At the HSE06+D3(BJ)//r2SCAN+rVV10 level, rhenium cluster (n = 6) on a monolayer WSe₂ support (prior to any reaction with the substrate) (remark: the same calculation in r2SCAN+rVV10 missed its lab check; the program warned about an electronic state) shows an energy of the heaped or upright form less the flat-lying form of -2.66 eV.
At the HSE level, F_i in a-InGaZnO₄ (quench rate 270 K/ps) (at a site where it rests at charge -1 as a fluoride ion, with F bonded to Zn at 2.05 Å, Ga at 2.16 Å, In at 2.25 Å, Fermi level at the conduction band minimum, against ½F2) (remark: a learned potential made the glass; not checked against measurements; one site in one model) shows a formation energy of the defect in the -1 charge state of -3.81 eV.
According to PBE0-D3(BJ)//ωB97X-D3(BJ), the EI fragmentation GeBr + e⁻ → Br⁺ + Ge + 2e⁻ in the gas phase (remark: not checked against measurements; an atom's spin-orbit lowering may be too small) has a thermochemical threshold at 0 K of 15.32 eV.
According to DD-r2SCAN, a Cr substitutional on Ga in wurtzite GaN (total spin moment of 3 μB in the 0 charge state and 4 μB in the -1 charge state) has a (0/1-) CTL above the VBM of 3.24 eV and a (0/1-) CTL below the CBM of 0.45 eV.
According to PBEsol ΔSCF on r2SCAN+rVV10 geometries, a C atom (in CH3Ga; bonded to 3 H and Ga) of reacted GaMe3 (split into CH3Ga (on Ni and Si) and 2 × CH3 (on Si)) on bare (010) surface of NiSi (space group Pnma, b < a and b < c) (adsorbed at an areal density of 0.89/nm²) (remark: not checked against measurements; the thin slab distorts; the surface is metastable, as it has a lower form; other products may be lower) has a C 1s core-level shift (CLS) referenced to C with 3 H and one Ga as bonded neighbors in the free TMGa molecule, corrected by adding the work function of the adsorbate-free surface of -1.32 eV.
At the transition-state theory on ωB97M-V//r2SCAN+rVV10 level, the reaction O-H* + HfCp2Me2 → O-Hf(C5H5)2Me* + CH4 (HfCp2Me2 = bis(cyclopentadienyl)dimethylhafnium) at a full inhibitor layer of acetylacetone (enol) (bound by Hacac + OH* → C5H7O2* + H2O; 3.3 per nm²) on amorphous HfO₂ film surface with an areal OH density of 6.7/nm² (1.19 nm² supercell, gas pressure 10 Pa) (remark: not checked against measurements; a surface atom is drawn up, over an unknown barrier; an unconfirmed saddle; one patch of a glass that a learned potential made; with estimated vibrations) shows a log10 of the surface reaction rate constant relative to the adsorbed state, k in s⁻¹, T = 250 °C of -13.5.
According to CCSD(T)//PBE0-D3(BJ), the gas-phase reaction MoCl5(NHMe2) → MoCl5 + HNMe2 has a bond dissociation enthalpy at 298 K of 123.7 kJ mol⁻¹.
According to ωB97M-V//ωB97X-D3(BJ), TiF₄ + SiH₂Cl₂ → TiClF₃ + SiH₂ClF (gas-phase ligand exchange) (remark: not checked against measurements) has a 298 K reaction enthalpy of -14.8 kJ mol⁻¹, a reaction Gibbs energy Δ_rG at 100 °C and 1 bar of -20.9 kJ mol⁻¹, a reaction Gibbs energy Δ_rG at 200 °C and 1 bar of -22.4 kJ mol⁻¹, a reaction Gibbs energy Δ_rG at 300 °C and 1 bar of -23.9 kJ mol⁻¹ and a reaction Gibbs energy Δ_rG at 400 °C and 1 bar of -25.4 kJ mol⁻¹.
At the r2SCAN + transition-state theory with r2SCAN vibrations level, Zr_Si-V_Si pair in ZrSi₂ in Cmcm (remark: this method missed its lab check on diffusion in compounds; a lower path may exist) shows a log10 D_d ∥ a (defect diffusivity in cm²/s, T = 300 °C) of -21.2.
According to r2SCAN+rVV10//rev-vdW-DF2, IrH(PF₃)₂* → IrH(PF₃)* + PF₃* on Al/Ir-terminated IrAl(110) (remark: this method puts whole depositions too far uphill) has a Δ_rE for separately adsorbed species of -0.54 eV.
At the transition-state theory with Eckart tunneling on ωB97M-V//ωB97X-D3(BJ) level, the gas-phase ligand exchange TaCl5 + SiH3N(CH3)2 → Ta(N(CH3)2)Cl4 + SiH3Cl (remark: not checked against measurements) shows a high-pressure-limit log₁₀(reaction efficiency per collision) at 100 °C of -8.3, a high-pressure-limit log₁₀(reaction efficiency per collision) at 200 °C of -8.0, a high-pressure-limit log₁₀(reaction efficiency per collision) at 300 °C of -7.7 and a high-pressure-limit log₁₀(reaction efficiency per collision) at 400 °C of -7.5.
At the rev-vdW-DF2 on r2SCAN+rVV10 geometries level, one gold atom on an unsupported 1T-HfS₂ monolayer with two sulfur vacancies, one on each side, at the closest possible distance (remark: the same calculation in r2SCAN+rVV10 missed its lab check) shows an E_ads at the most favorable site, referenced to the isolated atom, positive for binding of 4.34 eV, a saddle-point energy for permeation relative to the free atom of -2.92 eV, a most favorable site energy, adatom on the perfect sheet as reference of -3.16 eV and a ΔE_TS for passing through the sheet (ref. adatom on pristine sheet) of -1.74 eV.